{"formula": "α-cristobalite SiO2(101) with 4.9 single silanols per nm²", "case": "reaction O-H* + Ti(C5Me5)(OMe)3 → O-Ti(C5Me5)(OMe)2* + MeOH (first ligand exchange), 1.63 nm² cell", "xc": "HSE06-D3(BJ)//r2SCAN+rVV10 with a ωB97M-V cluster correction", "remark": "not checked against measurements", "adsorption energy prior to reaction (negative values indicate binding) [eV]": -1.33, "net energy change from isolated reactants to isolated products [eV]": -1.22, "pre-desorption reaction energy E_rxn (vs. separated reactants) [eV]": -1.71, "E_des of the gas-phase product [eV]": 0.50}
{"formula": "F on O's site in amorphous In-Ga-Zn oxide (In:Ga:Zn = 1:4:1)", "case": "at an O site originally bonded to Ga at 1.83 Å, Ga at 1.92 Å, Ga at 2.15 Å", "xc": "DFT (r2SCAN)", "remark": "a learned potential made the glass; not checked against measurements; one site in one model", "Fermi level, counted upwards from the conduction band minimum, at which the ion takes two electrons and parts into a neutral O vacancy and a distant ion (charge +1) [eV]": 0.52}
{"formula": "hexagonal MoP", "sg": "P-6m2, No. 187", "case": "vacancy-mediated migration of Ge, occupying the Mo lattice site, associated with a missing Mo atom", "xc": "PBEsol on r2SCAN geometries", "remark": "the same calculation in r2SCAN missed its lab check; a structure wasn't relaxed in its final electronic state; an upper bound", "Ea for diffusion at constant cv [eV]": 3.56}
{"formula": "elementary step ZrF4(ads) + AlH3(ads) → AlH3F(ads) + ZrF3(ads) on Al-terminated D0_23 ZrAl3(110)", "xc": "harmonic transition-state theory on rev-vdW-DF2", "remark": "this method missed its lab check on barriers", "common logarithm of the rate constant of the forward reaction in s⁻¹ per site, at 200 °C and unit coverages": 0.0, "common logarithm of the rate constant of the forward reaction in s⁻¹ per site, at 300 °C and unit coverages": 2.4, "common logarithm of the rate constant of the forward reaction in s⁻¹ per site, at 400 °C and unit coverages": 4.1, "log₁₀(k_−1/s⁻¹), reverse step, per site with θ = 1 for each reacting adsorbate, T = 300 °C": 10.0}
{"formula": "unbroken Si-O bond near the HfO2-on-Si(001) interface", "case": "0.4 Å into the Si from interface 1, the upper (001) face of Si against HfO2, total charge 0, reaction: among the atoms of Si-O + HF, a step that breaks Si-O, Hf-O, O-Hf, O-H, Hf-F, Hf-O, O-Hf, Hf-O and Hf-F and forms Si-F, O-H, O-Hf, O-Hf, Hf-O, Hf-O and O-Hf", "xc": "r2SCAN+rVV10", "remark": "one path at one site in one model; a more direct path may be much lower; may include a change elsewhere in the stack; not checked against measurements", "forward energy barrier [eV]": 2.54, "reverse activation energy [eV]": 0.28}
{"formula": "Ru(tmm)(CO)3 adsorbed on Al/Ru-terminated RuAl(110)", "case": "tmm: trimethylenemethane", "xc": "rev-vdW-DF2", "remark": "a pose with a barely broken bond is lower; some starts fell apart, so it may be short-lived", "minimum adsorbate–surface Ru–Al distance [Å]": 2.69, "shortest Ru(adsorbate)–Ru(surface) bond length [Å]": 2.76, "minimum adsorbate–surface C–Ru distance [Å]": 2.14, "minimum adsorbate–surface C–Al distance [Å]": 2.26, "minimum adsorbate–surface O–Ru distance [Å]": 2.19, "longest Ru-C bond length in the adsorbate [Å]": 2.25}
{"formula": "excess Ni atom in BPSG with B:P:Si = 3:2:14", "case": "charge state 0, averaged over the lowest-energy site in each cell", "xc": "PBEsol on r2SCAN geometries", "remark": "not checked against measurements; the glass is a bond-switching model; this method may prefer other sites", "E_sol (ref. bulk Ni) [eV]": 2.98, "solution energy referenced to the isolated Ni atom [eV]": -2.48}
{"formula": "bare Ta(110) surface", "case": "surface Ta atom (bonded to 10 Ta, and to O of the adsorbate; 0.2 Å above the adsorbate-free surface's top heavy atom; one of 2 alike) beside intact adsorbed acetylacetone (enol), surface coverage 0.81 nm⁻²", "xc": "r2SCAN+rVV10", "length of the shortest tantalum–tantalum bond [Å]": 2.76, "length of the longest tantalum–tantalum bond [Å]": 3.51, "d(Ta–O_ads) [Å]": 2.18}
{"formula": "alpha-Al2O3", "case": "Re-for-Al substitution, charge -1, spin 1/2, about C1 symmetry, nucleus: Al with 6 O at 1.85 to 2.00 Å, 3.55 Å from the atom with the most spin", "xc": "r2SCAN on HSE06 geometries", "²⁷Al nuclear quadrupole coupling constant (NQCC) [MHz]": -5.21, "integrated spin magnetization in the atom's Voronoi volume [electrons]": 0.004}
{"formula": "gaseous Ni(CO)2(NMe3)", "case": "name: dicarbonyl(trimethylamine)nickel", "xc": "G0W0@ωB97X-D3(BJ)//ωB97X-D3(BJ)", "remark": "not checked against measurements", "EB of occupied level 13 (numbered from the HOMO, degenerate levels grouped) [eV]": 16.7, "EB of occupied level 14 (numbered from the HOMO, degenerate levels grouped) [eV]": 17.1, "EB of occupied level 15 (numbered from the HOMO, degenerate levels grouped) [eV]": 18.0, "EB of occupied level 16 (numbered from the HOMO, degenerate levels grouped) [eV]": 18.2, "EB of occupied level 17 (numbered from the HOMO, degenerate levels grouped) [eV]": 20.6, "EB of occupied level 18 (numbered from the HOMO, degenerate levels grouped) [eV]": 23.7}
{"formula": "tetragonal Al3Nb", "sg": "I4/mmm, No. 139", "case": "vacancy-mediated migration of Y, occupying the Al lattice site, associated with a missing Al atom", "xc": "PBEsol on r2SCAN geometries", "remark": "not checked against measurements", "binding energy of the solute–vacancy pair (positive values mean binding) [eV]": 0.32}
{"formula": "the reaction TaCl5* + Al* → TaCl4* + AlCl* on Al-terminated Al3Ta(110) precovered with 17.2 Al per nm²", "case": "1.4 nm² cell", "xc": "rev-vdW-DF2", "remark": "this method missed its lab check on clean surfaces' barriers", "ETS(covered) − ETS(clean), both relative to the gas phase [eV]": 0.77}
{"formula": "w-AlN", "case": "Si-for-Al substitution next to a N vacancy, charge -3, spin 1/2, about Cs symmetry, nucleus: Al with 3 N at 1.91 to 1.93 Å and 1 Si at 2.33 Å, 2.33 Å from the atom with the most spin, mean of 2 alike", "xc": "r2SCAN on HSE06 geometries", "²⁷Al nuclear quadrupole coupling constant (NQCC) [MHz]": -7.25, "integrated spin magnetization in the atom's Voronoi volume [electrons]": 0.099}
{"formula": "isolated Sn adatom at the A-type step (square microfacet) of Ru(0001)", "xc": "transition-state theory on PBEsol", "remark": "the same calculation in r2SCAN+rVV10 missed its lab check on barriers", "k_hop,down per path (T = 25 °C) [s⁻¹]": 3.4e+06, "k_hop,down per path (T = 100 °C) [s⁻¹]": 4.3e+07, "k_hop,down per path (T = 250 °C) [s⁻¹]": 7.9e+08, "k_hop,down per path (T = 400 °C) [s⁻¹]": 4e+09}
{"formula": "rhombohedral InGaZnO4 (R3m) with Ce substituting for 11.1% of the Zn (1.4×10²¹ dopants per cm³)", "case": "crystal with separate Ga and Zn layers, neutral dopants in a periodic supercell, undoped r2SCAN lattice parameters, without SOC", "xc": "LAK on r2SCAN geometries", "remark": "not checked against measurements", "mean energy of the minority-spin Ce f level in the conduction band (above the valence band edge) [eV]": 5.64, "bottom of the minority-spin Ce f level in the conduction band (above the valence band edge) [eV]": 5.02, "top of the minority-spin Ce f level in the conduction band (above the valence band edge) [eV]": 6.77, "filling of the minority-spin Ce f level in the conduction band [%]": 0.0, "share on Ce of the minority-spin Ce f level in the conduction band [%]": 72}
{"formula": "gas-phase [Co(tmeda)Cl2] + OH ⟶ [Co(CH3N(CH2)CH2CH2N(CH3)CH3)Cl2] + H2O", "case": "tmeda: tetramethylethylenediamine", "xc": "r2SCAN-D4//ωB97X-D3(BJ)", "remark": "the same calculation in ωB97M-V missed its lab check on transition metals' reaction enthalpies; spin-contaminated", "enthalpy of reaction at 298 K [kJ/mol]": -166.6}